amorphous In-Ga-Zn oxide (In:Ga:Zn = 5:1:6), Zn atom (bonded to 3 O; to 4 O without the defect; 1.66 Å from the defect) at an O vacancy (charge 0; the missing O was bonded to 1 In, 1 Ga and 2 Zn; nearest metals Ga at 1.4 Å, Zn at 1.6 Å, Zn at 1.7 Å, In at 2.7 Å and Zn at 3.3 Å) by LAK on r²SCAN geometries (remark: such values missed their lab check; a learned potential made the glass) → electric quadrupole interaction constant C_Q(⁶⁷Zn) 14.7 MHz